DFT (r2SCAN) gives monoclinic La$_{8}$IrGe$_{2}$ (space group C2/m) an energy of formation of -0.54 eV/atom.
DFT (r2SCAN) predicts that orthorhombic Mo$_{2}$FePt (space group Pmmm) has an energy of formation of -0.05 eV/atom.
r2SCAN+rVV10 predicts that monoclinic TlPb$_{2}$NpBr$_{8}$ (space group P2/m) has an energy of formation of -1.27 eV/atom.
DFT (r2SCAN) gives orthorhombic SrCaPd$_{2}$Zn (space group Imm2) an energy of formation of -0.65 eV/atom.